[r²SCAN] monoclinic WV3Si2Ge2 (No. 6): mean distance from the V site to its 12 nearest neighbours = 2.732 Å